DFT results

| Crystal | Symmetry | Case | Functional | Electronic DOS in a window of about ±0.4 eV centered on the Fermi energy [states/eV per atom] |
|---|---|---|---|---|
| rhombohedral AgSnBi | R-3m, no. 166 | neutral missing Sn atom, 24 atoms per supercell | hybrid DFT (HSE06) | 0.246 |
| La6Rh2CoAu | R3 | neutral Rh vacancy (next to 1 Au and 6 La), 30-atom cell | DFT-PBEsol | 0.931 |